DFT results

At the r2SCAN level, Pb substituting for Li in LiCuAl2Se4 (I-4) (1 in 8) shows a lattice constant a of 5.755 Å, a lattice constant c of 10.97 Å, a mean distance from the doped site to its 4 nearest neighbours of 2.895 Å and a change in volume per atom of 2.058 %.
According to HSE06, the neutral point defect V$_\text{P}$ (site 2 of 3) in monoclinic Al$_{2}$In$_{6}$N$_{5}$P$_{3}$ (No. 8) (32-site supercell, all Δμ = 0 relative to the elemental phases) (remark: doubtful: it includes the strain energy of another functional's geometry) has a formation energy of 1.55 eV.
According to PET-OMat-S (machine-learned potential), Pb5SnS4Se2 (P-3m1) has a volume of 27.6 Å³/atom.
At the PET-MAD-S 1.6 (machine-learned potential) level, orthorhombic Mo$_{5}$Nb$_{3}$Ti (No. 44) shows a bulk modulus of 152 GPa.
According to r2SCAN+rVV10, MgBeSnPbP4 (I-4) (remark: doubtful: it includes the strain energy of another functional's geometry) has a formation energy of -0.22 eV/atom.
At the SevenNet-0 (machine-learned potential) level, tetragonal HfPb$_{4}$Ba$_{2}$O$_{8}$ (No. 139) shows a bulk modulus of 83 GPa.
According to LDA, a (110) film of IrCo2Al (about 7 Å thick) has a net magnetic moment of 0.16 μB/atom.
According to PBEsol, the point defect Zr$_\text{Nb}$ in A15 InNb$_{3}$ (1-in-24 replacement) has a density of states within about 0.4 eV of the Fermi level of 1.275 states/eV per atom.
According to HSE06, BaSrMgSi2O7 (P21) has an energy of mixing from Ba2MgSi2O7 and Sr2MgSi2O7 in the P-421m structure of 1.672 meV/atom.
According to MGGAC, the (100) surface of CaFe2SiP (I4mm) (7.7 Å film) has a density of states within about 0.2 eV of the Fermi level of 0.473 states/eV per atom, a spin polarisation near the Fermi level of -18.85 % and a largest spin moment on one atom of 2.624 μB.
At the vdW-DF-C09 level, the (100) surface of ZnGeO3 (Pnma) (5.1 Å film) shows an ionization energy of 6.19 eV.
According to HISS+SOC, orthorhombic Pb$_{6}$S$_{5}$Se (No. 47) has a calculated widest gap near the Fermi level of 0.422 eV and a calculated gap between filled and empty levels of 0.422 eV.